{"compound": "Si₅Ge₇N₁₆", "space_group": "#1", "system": "C_{N} center (site 10 of 16), site fraction 1/16", "method": "PBE", "substitution energy [eV]": 2.84}
{"compound": "CoRh", "space_group": "P4/mmm", "system": "(110) surface, 5.6 Å film", "method": "MACE-MPA-0 (machine-learned potential)", "surface energy [J/m²]": 2.34}
{"compound": "(010) CaSc₂ZrO₆ surface", "space_group": "#14", "system": "thickness t = 5.1 Å", "method": "PBEsol", "mean distance to the nearest neighbour [Å]": 1.982, "distance between the film's outermost nuclei [Å]": 4.252, "shortest distance between two atoms [Å]": 1.934}
{"compound": "In₃Se₂S", "space_group": "#8", "system": "2D slab, 2-layer stack", "method": "r2SCAN+D3(BJ)", "computed smallest direct gap [eV]": 1.610}
{"compound": "Ca3Ag3P2As", "space_group": "P-62m", "method": "r2SCAN", "remark": "doubtful: it includes the strain energy of another functional's geometry", "formation energy [eV per atom]": -0.87}
{"compound": "(112̄0) SnGe₂SeTe₂ surface", "space_group": "#156", "system": "thickness t = 8.5 Å", "method": "PBE", "computed smallest direct gap [eV]": 0.854}
{"compound": "CoPt2NiSi2", "space_group": "R3m", "system": "(11-20) surface, 5.7 Å film", "method": "PBEsol", "mean distance to the nearest neighbour [Å]": 2.286, "distance between the film's outermost nuclei [Å]": 3.845, "shortest distance between two atoms [Å]": 2.226}
{"compound": "Sr₂PbTiO₆", "space_group": "#87", "method": "RPBE", "remark": "doubtful: it includes the strain energy of another functional's geometry", "formation energy [eV per atom]": -2.17}